r2SCAN meta-GGA gives an In atom (bonded to 5 O; 2.85 Å from the defect) at interstitial H (charge -1; as H on metal; nearest metals In at 1.8 Å, In at 2.9 Å, Zn at 3.3 Å, In at 3.4 Å and Zn at 3.5 Å) in a-InGaZnO₄ (low density, 5.24 g/cc) (remark: not checked against measurements; a learned potential made the glass; usually not the lowest form at this charge; without the cell's charged background, about 0.2 eV higher per unit of positive charge; with the core hole its sign may differ) an initial-state contribution to the In 1s binding energy shift from the average over In atoms in the defect-free film of -0.12 eV and a ΔEB(In 1s, initial state) with respect to the same site in the defect-free cell of -0.20 eV.